Simulation summary

We ran LAK on r²SCAN geometries on a Ga atom (neighbours O at 1.90, 1.98, 2.04 and 2.04 Å; H at 1.57 Å; nearest metal Ga at 3.12 Å; 1.57 Å from the defect) at an O vacancy holding two H (charge 0; as two H on metals; the missing O was bonded to 1 In and 2 Ga; nearest metals Ga at 2.0 Å, Ga at 2.2 Å, In at 2.3 Å, Ga at 2.8 Å and Ga at 3.5 Å) in amorphous ternary oxide containing indium and gallium in a mole ratio of 1 to 2 (remark: such values missed their lab check; a learned potential made the glass) and found that its quadrupole coupling C_Q of ⁷¹Ga is -21.1 MHz and its field-gradient asymmetry η is 0.39.
We ran LAK on r²SCAN geometries on a Ga atom (bonded to 4 O; 1.73 Å from the defect) at an O vacancy (charge +2; the missing O was bonded to 2 Ga and 1 Zn; nearest metals Ga at 1.7 Å, Ga at 2.0 Å, Zn at 2.3 Å, Ga at 2.6 Å and Ga at 2.7 Å) in amorphous ternary oxide containing gallium and zinc in a mole ratio of 1 to 1 (remark: such values missed their lab check; a learned potential made the glass) and found that its quadrupole coupling C_Q of ⁷¹Ga is 16.5 MHz.
When a Ga atom (bonded to 4 O at 1.80 to 1.97 Å) in amorphous ternary oxide containing gallium and zinc in a mole ratio of 5 to 1 (quenched structure 7, no defects) is calculated with r²SCAN with semicore states (remark: such values missed their lab check; a learned potential made the glass), the quadrupole coupling C_Q of ⁷¹Ga is 25.2 MHz.
When a Ga atom (bonded to 4 O at 1.76 to 1.91 Å) in amorphous-phase Ga2O3 (quenched structure 5, no defects) is calculated with LAK on r²SCAN geometries (remark: such values missed their lab check; a learned potential made the glass), the quadrupole coupling C_Q of ⁷¹Ga is -24.6 MHz.